Calculated properties

compound	symmetry	case	theory	result
MgCNi3	Pm-3m	-1% biaxial strain in the (001) plane	PET-MAD-S 1.6 (machine-learned potential)	E(ε) − E(0) 2.400 meV atom⁻¹; mean in-plane stress σ∥ (positive = tensile) -3.626 GPa
ZnSiN2	No. 160	-3% isotropic strain within the (0001) plane	revPBE+D3(BJ)	E(ε) − E(0) 24.74 meV atom⁻¹; mean in-plane stress σ∥ (positive = tensile) -13.36 GPa
niningerite (MgS)	-	[110] axis strained uniaxially by +3%	GGA-PBE	E(ε) − E(0) 5.957 meV atom⁻¹; σ_uniaxial (tensile > 0) 3.526 GPa
Ti2CGe MAX phase	No. 194	+3% biaxial strain parallel to (0001), zero out-of-plane strain	MACE-MPA-0 (machine-learned potential)	E(ε) − E(0) 27.43 meV atom⁻¹; mean in-plane stress σ∥ (positive = tensile) 10.02 GPa
ordered Si0.5Ge0.5	No. 51	-1.5% biaxial strain parallel to (001), zero out-of-plane strain	Tersoff (force field)	E(ε) − E(0) 6.205 meV atom⁻¹; mean in-plane stress σ∥ (positive = tensile) -3.214 GPa
cubic KTaO3	-	[001] axis strained uniaxially by -1.5%	GGA-PBEsol	E(ε) − E(0) 4.250 meV atom⁻¹; σ_uniaxial (tensile > 0) -7.009 GPa
antifluorite Rb2S	Fm-3m	-1.6% biaxial strain in the (001) plane	PBE+D3(BJ)	E(ε) − E(0) 2.229 meV atom⁻¹; mean in-plane stress σ∥ (positive = tensile) -0.560 GPa
galena (PbS)	Fm-3m	+1.5% biaxial strain in the (001) plane	GGA-PBEsol	E(ε) − E(0) 5.332 meV atom⁻¹; mean in-plane stress σ∥ (positive = tensile) 2.191 GPa
zincblende BP	-	+3% isotropic strain within the (001) plane	WC	E(ε) − E(0) 23.55 meV atom⁻¹; mean in-plane stress σ∥ (positive = tensile) 10.19 GPa
Al	-	+0.5% isotropic strain within the (110) plane	MEAM (force field)	E(ε) − E(0) 0.310 meV atom⁻¹; mean in-plane stress σ∥ (positive = tensile) 0.600 GPa
CuAu-ordered In0.5Ga0.5P	No. 115	+1.5% isotropic strain within the (001) plane	GFN1-xTB (tight binding)	E(ε) − E(0) 3.123 meV atom⁻¹; mean in-plane stress σ∥ (positive = tensile) 1.371 GPa
B1 HfN	-	[001] axis strained uniaxially by +1%	SevenNet-l3i5 (machine-learned potential)	E(ε) − E(0) 1.484 meV atom⁻¹; σ_uniaxial (tensile > 0) 4.020 GPa
rock-salt SrSe	Fm-3m	-2.4% biaxial strain in the (001) plane	optB88-vdW	E(ε) − E(0) 14.36 meV atom⁻¹; mean in-plane stress σ∥ (positive = tensile) -3.273 GPa
HfSiC2	P-4m2	-2% uniaxial strain along [100]	DFT-LDA	E(ε) − E(0) 4.626 meV atom⁻¹; σ_uniaxial (tensile > 0) -5.942 GPa
PtS	P42/mmc	-1% biaxial strain in the (001) plane	GGA-PBE	E(ε) − E(0) 1.947 meV atom⁻¹; mean in-plane stress σ∥ (positive = tensile) -1.552 GPa
ordered Ge0.75Si0.25	No. 115	[001] axis strained uniaxially by +4.5%	MS2	E(ε) − E(0) 15.37 meV atom⁻¹; σ_uniaxial (tensile > 0) 5.129 GPa